Task: estimate the r2SCAN result for LaMg11Ag (C2/m).
Answer: Vzz at the La nucleus 2.90 ×10²¹ V/m², ηQ(La) 0.14, La quadrupolar coupling constant CQ (absolute value) 14.5 MHz, highest pure quadrupole resonance frequency of lanthanum 3.09 MHz, Vzz at the Ag nucleus -2.68 ×10²¹ V/m² and ηQ(Ag) 0.20

Task: estimate the r2SCAN result for Al8Mg3Sr3 (Immm).
Answer: ε1 at 633 nm -0.84 and imaginary part of the dielectric function at 633 nm 31

Q: What does r2SCAN give for La2CaN2 (Immm)?
A: The reflectance at 450 nm is 23 %, the reflectance at 550 nm is 16 %, the reflectance at 633 nm is 21 % and the reflectance at 650 nm is 24 %.

Q: What does r2SCAN+rVV10 give for C5H5ClNO4Re (P21/c)?
A: The calculated bandgap energy is 3.74 eV.